Calculations on substitutional La on the Hf site with a paired O vacancy at the 180° domain boundary on the (100) plane in polar Pca2₁ Hf0.5Zr0.5O2 (wall migration path with O inside its original cation tetrahedron, cation layers stacked alternately along c, same tetragonal pattern and aligned polar layers across the wall, defect (q = +1) on nonpolar parent sites (0, 0, 0) and (0.25, -0.25, 0.25), O site of coordination number 3, one defect for every 51 Å² of wall) with HSE06 on r2SCAN+rVV10 geometries (remark: not checked against measurements; depends on the cell's width) yield an Eb of the pristine domain wall (same wall area) of 0.297 eV.